Compound & Symmetry & Method & Result \\
\hline
As1 Ge1 P1 Zn1 & R3m & r2SCAN & single-crystal elastic constant C11 143 GPa; single-crystal elastic constant C12 51.3 GPa; single-crystal elastic constant C13 26.8 GPa; single-crystal elastic constant C33 134 GPa; single-crystal elastic constant C44 35.2 GPa; single-crystal elastic constant C14 -9.7 GPa \\
Cr1 O3 V1 & P1 & r²SCAN+U & single-crystal elastic constant C11 362 GPa; single-crystal elastic constant C12 171 GPa; single-crystal elastic constant C13 151 GPa; single-crystal elastic constant C22 364 GPa; single-crystal elastic constant C23 151 GPa; single-crystal elastic constant C33 382 GPa \\
Au3 In2 Sn2 & C2/m & r2SCAN & single-crystal elastic constant C44 11.0 GPa; single-crystal elastic constant C55 24.4 GPa; single-crystal elastic constant C66 13.3 GPa; single-crystal elastic constant C15 -0.2 GPa; single-crystal elastic constant C25 11.2 GPa; single-crystal elastic constant C35 -13.3 GPa \\
O10 Sn4 Ti1 & P-1 & r2SCAN & single-crystal elastic constant C24 -44.1 GPa; single-crystal elastic constant C25 3.2 GPa; single-crystal elastic constant C26 -4.0 GPa; single-crystal elastic constant C34 -40.7 GPa; single-crystal elastic constant C35 -4.7 GPa; single-crystal elastic constant C36 1.5 GPa \\
Ag6 F5 & C2/m & r2SCAN & single-crystal elastic constant C46 2.3 GPa \\
Al2 Sc9 Zr1 & P4/mmm & r2SCAN & single-crystal elastic constant C11 88.7 GPa; single-crystal elastic constant C12 43.1 GPa; single-crystal elastic constant C13 54.5 GPa; single-crystal elastic constant C33 92.1 GPa; single-crystal elastic constant C44 55.5 GPa; single-crystal elastic constant C66 48.7 GPa \\
Au2 Ge1 Te2 & P2_1/c & r²SCAN+rVV10 & single-crystal elastic constant C11 33.1 GPa; single-crystal elastic constant C12 25.4 GPa; single-crystal elastic constant C13 21.8 GPa; single-crystal elastic constant C22 35.3 GPa; single-crystal elastic constant C23 32.4 GPa; single-crystal elastic constant C33 60.5 GPa \\
Mn1 O7 Sc3 & P2_1 & r²SCAN+U & single-crystal elastic constant C44 97.5 GPa; single-crystal elastic constant C55 87.5 GPa; single-crystal elastic constant C66 98.7 GPa; single-crystal elastic constant C15 -28.6 GPa; single-crystal elastic constant C25 0.2 GPa; single-crystal elastic constant C35 -16.6 GPa \\
Ag5 Bi1 O4 & P2_1/c & r2SCAN & single-crystal elastic constant C46 4.3 GPa \\
Au1 Ga1 P1 Pd4 & P4/mmm & r2SCAN & single-crystal elastic constant C11 224 GPa; single-crystal elastic constant C12 170 GPa; single-crystal elastic constant C13 127 GPa; single-crystal elastic constant C33 239 GPa; single-crystal elastic constant C44 40.7 GPa; single-crystal elastic constant C66 76.0 GPa \\
Au1 Ba8 O2 & C2/m & r²SCAN+rVV10 & single-crystal elastic constant C46 -1.3 GPa \\
Al1 Ca2 Ge2 & C2/m & r2SCAN & single-crystal elastic constant C11 67.3 GPa; single-crystal elastic constant C12 42.3 GPa; single-crystal elastic constant C13 23.3 GPa; single-crystal elastic constant C22 90.4 GPa; single-crystal elastic constant C23 27.5 GPa; single-crystal elastic constant C33 119 GPa \\
Ni5 P2 Zr1 & Immm & r2SCAN & single-crystal elastic constant C44 52.1 GPa; single-crystal elastic constant C55 97.5 GPa; single-crystal elastic constant C66 79.0 GPa \\
Al1 Ge3 Hf2 & Amm2 & r2SCAN & single-crystal elastic constant C11 237 GPa; single-crystal elastic constant C12 107 GPa; single-crystal elastic constant C13 65.8 GPa; single-crystal elastic constant C22 231 GPa; single-crystal elastic constant C23 60.9 GPa; single-crystal elastic constant C33 179 GPa \\
Ca2 Fr3 H7 & I4/mmm & r2SCAN & single-crystal elastic constant C11 40.2 GPa; single-crystal elastic constant C12 10.2 GPa; single-crystal elastic constant C13 8.0 GPa; single-crystal elastic constant C33 34.7 GPa; single-crystal elastic constant C44 8.6 GPa; single-crystal elastic constant C66 18.4 GPa \\
YZnAl2 & Cmcm & r2SCAN & single-crystal elastic constant C11 144 GPa; single-crystal elastic constant C12 52.5 GPa; single-crystal elastic constant C13 42.6 GPa; single-crystal elastic constant C22 173 GPa; single-crystal elastic constant C23 28.5 GPa; single-crystal elastic constant C33 186 GPa \\
B1 Co2 Zn1 & C2/m & r2SCAN & single-crystal elastic constant C11 348 GPa; single-crystal elastic constant C12 137 GPa; single-crystal elastic constant C13 130 GPa; single-crystal elastic constant C22 293 GPa; single-crystal elastic constant C23 129 GPa; single-crystal elastic constant C33 290 GPa \\
Co1 Ru1 Si2 Sr2 & P-4m2 & r²SCAN+rVV10 & single-crystal elastic constant C11 142 GPa; single-crystal elastic constant C12 33.9 GPa; single-crystal elastic constant C13 17.4 GPa; single-crystal elastic constant C33 27.9 GPa; single-crystal elastic constant C44 21.6 GPa; single-crystal elastic constant C66 66.3 GPa \\
Sc5 Si3 & P6_3/mcm & r2SCAN & single-crystal elastic constant C11 217 GPa; single-crystal elastic constant C12 50.8 GPa; single-crystal elastic constant C13 36.7 GPa; single-crystal elastic constant C33 160 GPa; single-crystal elastic constant C44 72.4 GPa \\
Ca2 O7 Ta2 & C2/m & r2SCAN & single-crystal elastic constant C46 12.0 GPa \\
Cs2KMn(CN)6 & P21/c & r2SCAN & single-crystal elastic constant C11 19.1 GPa; single-crystal elastic constant C12 15.6 GPa; single-crystal elastic constant C13 10.9 GPa; single-crystal elastic constant C22 28.0 GPa; single-crystal elastic constant C23 10.1 GPa; single-crystal elastic constant C33 25.4 GPa \\
Mg3 Pd3 Zn2 & Immm & r2SCAN & single-crystal elastic constant C11 124 GPa; single-crystal elastic constant C12 96.1 GPa; single-crystal elastic constant C13 87.1 GPa; single-crystal elastic constant C22 141 GPa; single-crystal elastic constant C23 66.8 GPa; single-crystal elastic constant C33 153 GPa \\
Co1 In1 O5 Sr2 & Cmc2_1 & r²SCAN+U & single-crystal elastic constant C11 199 GPa; single-crystal elastic constant C12 58.3 GPa; single-crystal elastic constant C13 45.7 GPa; single-crystal elastic constant C22 165 GPa; single-crystal elastic constant C23 70.2 GPa; single-crystal elastic constant C33 114 GPa \\
Cu1 Ni5 Zn3 & P-62m & r2SCAN & single-crystal elastic constant C11 282 GPa; single-crystal elastic constant C12 150 GPa; single-crystal elastic constant C13 106 GPa; single-crystal elastic constant C33 288 GPa; single-crystal elastic constant C44 36.2 GPa \\
Heusler Co2HfAl & - & r2SCAN & single-crystal elastic constant C11 287 GPa; single-crystal elastic constant C12 100 GPa; single-crystal elastic constant C44 119 GPa \\
Pt5ZnGe & P4/mmm & r2SCAN & single-crystal elastic constant C11 293 GPa; single-crystal elastic constant C12 195 GPa; single-crystal elastic constant C13 172 GPa; single-crystal elastic constant C33 271 GPa; single-crystal elastic constant C44 84.0 GPa; single-crystal elastic constant C66 111 GPa \\
Al1 Ti2 Zn1 & P4/mmm & r2SCAN & single-crystal elastic constant C11 220 GPa; single-crystal elastic constant C12 41.1 GPa; single-crystal elastic constant C13 85.3 GPa; single-crystal elastic constant C33 181 GPa; single-crystal elastic constant C44 111 GPa; single-crystal elastic constant C66 41.6 GPa \\
N2 O1 Zr2 & P1 & r2SCAN & single-crystal elastic constant C44 101 GPa; single-crystal elastic constant C55 96.5 GPa; single-crystal elastic constant C66 96.3 GPa; single-crystal elastic constant C14 0.4 GPa; single-crystal elastic constant C15 0.3 GPa; single-crystal elastic constant C16 2.2 GPa \\
Sb6 Ti6 Zr1 & P6/mmm & r2SCAN & single-crystal elastic constant C11 206 GPa; single-crystal elastic constant C12 58.8 GPa; single-crystal elastic constant C13 50.9 GPa; single-crystal elastic constant C33 211 GPa; single-crystal elastic constant C44 62.6 GPa \\
Ca3 Gd4 O9 & R3 & r2SCAN & single-crystal elastic constant C11 189 GPa; single-crystal elastic constant C12 101 GPa; single-crystal elastic constant C13 63.1 GPa; single-crystal elastic constant C33 227 GPa; single-crystal elastic constant C44 30.0 GPa; single-crystal elastic constant C14 8.2 GPa \\
C24H26Cl2CoN4O16 & P-1 & r²SCAN+rVV10 & single-crystal elastic constant C44 7.9 GPa; single-crystal elastic constant C55 11.2 GPa; single-crystal elastic constant C66 7.9 GPa; single-crystal elastic constant C14 -0.7 GPa; single-crystal elastic constant C15 -2.3 GPa; single-crystal elastic constant C16 4.4 GPa \\
Cu1 In1 Mg2 Se4 & Cm & r²SCAN+rVV10 & single-crystal elastic constant C11 81.2 GPa; single-crystal elastic constant C12 39.3 GPa; single-crystal elastic constant C13 43.3 GPa; single-crystal elastic constant C22 84.6 GPa; single-crystal elastic constant C23 44.2 GPa; single-crystal elastic constant C33 77.6 GPa \\